First-principles data

Task: estimate the LDA on r2SCAN+rVV10 geometries result for a freestanding (001)-oriented brookite (Pbca) TiO₂ film 2 cation layers thick (bare slab, Miller indices for a 9.2 × 5.4 × 5.1 Å cell) (remark: not checked against measurements; these methods wrongly put other TiO2 phases below rutile).
Answer: energy of the crystal that it was cut from relative to the bulk rutile (P42/mnm) phase -31.7 meV per cation